We ran r2SCAN meta-GGA on an O atom (bonded to 1 In, 1 Ga and 1 Zn; 3.65 Å from the defect) at interstitial H (charge +1; as a hydroxyl; nearest metals In at 2.6 Å, In at 2.7 Å, In at 2.7 Å, Zn at 2.7 Å and Zn at 3.6 Å) in low-density non-crystalline InGaZnO4 (mass density 5.24 g/cm³) (remark: not checked against measurements; a learned potential made the glass; without the cell's charged background, about 0.2 eV higher per unit of positive charge; with the core hole its sign may differ) and found that its initial-state O 1s binding energy relative to the average for oxygen in the defect-free film is 0.42 eV and its initial-state O 1s core-level binding energy shift relative to the same atom in the defect-free structure is 0.03 eV.
When a Zn atom (bonded to 6 O; to 4 O without the defect; 3.79 Å from the defect) at an O vacancy (charge +2; the missing O was bonded to 3 In and 1 Zn; nearest metals In at 2.4 Å, Zn at 2.5 Å, In at 2.6 Å, In at 2.6 Å and In at 3.4 Å) in a-InGaZnO (In:Ga:Zn = 2:1:1) is calculated with HSE06 on r2SCAN geometries (remark: such values missed their lab check; a learned potential made the glass), the ⁶⁷Zn NMR quadrupolar coupling parameter C_Q is 17.4 MHz.
When the reaction O-H* + Ru(acac)3 → O-Ru(acac)2* + Hacac (Ru(acac)3 = tris(acetylacetonato)ruthenium) on β-Si3N4(0001) with 6.0 × 10¹⁴ cm⁻² OH and 6.0 × 10¹⁴ cm⁻² NH (1.50 nm² cell, gas at 10 Pa) is calculated with transition-state theory on HSE06-D3(BJ)//r2SCAN+rVV10 (remark: r2SCAN+rVV10 missed its lab check on sticking probabilities; a lower, reacted state exists; the saddle covers only part of the step; the slab has a lower form), the log10 of the net turnover frequency in s⁻¹ at 150 °C, neglecting competing reactions is -5.9, the log10 of the net turnover frequency in s⁻¹ at 250 °C, neglecting competing reactions is -5.6, the log10 of the net turnover frequency in s⁻¹ at 350 °C, neglecting competing reactions is -5.4 and the log10 of the net turnover frequency in s⁻¹ at 450 °C, neglecting competing reactions is -5.2.
When an isolated neutral V–Cr atom pair (lowest electronic state found, spin-unrestricted) is calculated with scalar-relativistic LDA (remark: unlike r2SCAN's), the excess of α over β electrons at an interatomic distance of 0.35 Å is 1.